Simulation summary

At the OFR2 level, a (11-20) slab of MgZn4S3Te2 (space group R3m, no. 160) (4.0 Å thick film) shows a valence band maximum below the vacuum level of 5.97 eV.
According to PBEsol, a (110) slab of Cs3BAs2 (space group C2/c, no. 15) (6.7 Å thick film) has a valence band maximum below the vacuum level of 2.42 eV.
According to HSE06, a (11-20) slab of ordered Ba0.5Ca0.5As (space group P-6m2, no. 187) (9.4 Å thick film) has a valence band maximum below the vacuum level of 2.82 eV.
According to r2SCAN, a (010) slab of potassium dititanate (space group C2/m, no. 12) (3.8 Å thick film) has a valence band maximum below the vacuum level of 4.90 eV.
At the r2SCAN level, V_Hf (q = 0) (next to 2 S and 4 Se) in a sheet of HfSSe (supercell of 36 atoms) shows a valence band maximum below the vacuum level of 6.30 eV.
According to HSE06, the (100) surface of IrBiS (space group Pca21) (12.3 Å film) has a valence band maximum below the vacuum level of 4.87 eV.
At the HSE06 level, the (001) surface of YFeF6 (space group Fm-3m) (8.2 Å film) shows a valence band maximum below the vacuum level of 10.10 eV.
At the HSE12s level, Ge_Ga in a sheet of GaAlSe3 (1 out of 6) (remark: doubtful) shows a valence band maximum below the vacuum level of 5.62 eV.
At the r²SCAN+D3(BJ) level, a (11-20) slab of Cd2SnS2Se (space group P3m1, no. 156) (4.0 Å thick film) shows a valence band maximum below the vacuum level of 5.81 eV.
According to HSE06, the (100) surface of In4GaAsSb4 (space group I-4m2) (4.5 Å film) has a valence band maximum below the vacuum level of 5.13 eV.
According to HSE06, a (010) slab of laurionite-type HPbOI (8.3 Å thick film) has a valence band maximum below the vacuum level of 5.82 eV.
At the HISS+SOC level, the (10-10) surface of InBiSe2 (space group R-3m) (11.0 Å film) shows a valence band maximum below the vacuum level of 4.67 eV.
According to PBEsol, the (010) surface of Cs2Cd2OSe2 (space group C2/m) (4.3 Å film) has a valence band maximum below the vacuum level of 3.08 eV.
According to GAM, a sheet of Bi2SSe2 (remark: doubtful) has a valence band maximum below the vacuum level of 6.34 eV.
According to HSE06, the (100) surface of Sr2ZnNAs (space group P21/m) (6.5 Å film) has a valence band maximum below the vacuum level of 2.52 eV.
According to PBEsol, a (100) slab of Rb2NiBr5 (space group I4mm, no. 107) (7.4 Å thick film) has a valence band maximum below the vacuum level of 5.91 eV.
At the HSE06 level, a (100) slab of gallium(II) iodide (space group C2, no. 5) (8.2 Å thick film) shows a valence band maximum below the vacuum level of 6.90 eV.
According to LDA, a (110) slab of SrAsH (space group P21/m, no. 11) (15.8 Å thick film) has a valence band maximum below the vacuum level of 3.81 eV.
According to HISS, a (010) slab of Tl2HgSe2 (space group Pbam, no. 55) (5.7 Å thick film) has a valence band maximum below the vacuum level of 5.47 eV.
According to r2SCAN, a (110) slab of BaCaCdPAs (space group Cmc21, no. 36) (12.7 Å thick film) has a valence band maximum below the vacuum level of 3.02 eV.
According to PBEsol, a (010) slab of MgZn3SeTe3 (space group Cm, no. 8) (10.7 Å thick film) has a valence band maximum below the vacuum level of 5.41 eV.
At the LDA level, a free-standing 2D crystal of AlAsSiS (space group P3m1, no. 156) (1L) (remark: doubtful) shows a valence band maximum below the vacuum level of 5.91 eV.
According to rSCAN, a free-standing 2D crystal of SnZnSSe (space group R3m, no. 160) (1L) (remark: doubtful) has a valence band maximum below the vacuum level of 5.91 eV.
According to r2SCAN, a slab model of the (010) surface of thallous fluoride (~9 Å thick) has a valence band maximum below the vacuum level of 5.73 eV.